First-principles data

Cl-site Bi in free-standing BiOCl single layer by HSE06 hybrid DFT (remark: such values missed their lab check) -> (0/-) thermodynamic transition level above the valence band edge 2.49 eV, (0/-) thermodynamic transition level below the conduction band edge 1.28 eV, Fermi-level position of the 0/-1 charge-state transition, with the vacuum level as zero -5.69 eV, (-/2-) thermodynamic transition level above the valence band edge 2.80 eV, (-/2-) thermodynamic transition level below the conduction band edge 0.97 eV, Fermi-level position of the -1/-2 charge-state transition, with the vacuum level as zero -5.38 eV